Simulation summary

When GaCuS$_2$ (I$\bar{4}$2d, #122) (constrained to the CuInS$_2$ lattice) is calculated with r2SCAN, the mean nearest-neighbour distance is 2.389 angstrom and the mean bond length between the Ga site and its 4 nearest neighbours is 2.380 angstrom.
We ran PET-OMat-S+D3(BJ) (machine-learned potential) on GeBiTe$_2$Se (C2, #5) and found that its mean atomic volume is 30.8 Å³/atom.